compound  space group  theory  result
C16H20Cl2CuN4O10  P-1  r2SCAN+rVV10  calculated lowest direct bandgap 2.41 eV
C$_{4}$H$_{9}$N$_{4}$Sb  P$\bar{1}$, #2  hybrid DFT (HSE06)  calculated lowest direct bandgap 3.68 eV; calculated fundamental gap including spin–orbit effects 3.50 eV; calculated min. direct gap (incl. SOC) 3.66 eV